Simulation summary

Q: What does N12 give for orthorhombic InVO₄?
A: The E_f is -2.00 eV/atom.

Q: What does PET-MAD-S 1.6+D3(BJ) (machine-learned potential) give for Li₂AgBiF₆ (lithium silver bismuth fluoride) in R3?
A: The E_f is -2.57 eV/atom.

Q: What does vdW-DF3-opt2 give for Mg₂Zn₃Se₃Te₂ in R3m (remark: doubtful: it includes the strain energy of another functional's geometry)?
A: The E_f is -0.74 eV/atom.

Task: estimate the PET-OMAD-S (machine-learned potential) result for NaMgBN2 in I-4m2.
Answer: E_f -0.71 eV/atom

Task: estimate the MACE-MPA-0 (machine-learned potential) result for HfTaGe (hafnium tantalum germanide) in Fmmm.
Answer: E_f -0.46 eV/atom

Q: What does AM05 give for SnPbGeCSi₈ in P1 (remark: doubtful: it includes the strain energy of another functional's geometry)?
A: The E_f is 0.24 eV/atom.

Task: estimate the MS1 result for Lu₂PdAg intermetallic in P4/mmm.
Answer: E_f -0.69 eV/atom

Q: What does rev-vdW-DF2 give for wurtzite HgS in P63mc?
A: The E_f is -0.17 eV/atom.
Measurements on HgS (P3121) find a formation enthalpy of -58.16 kJ/mol (298 K, red form).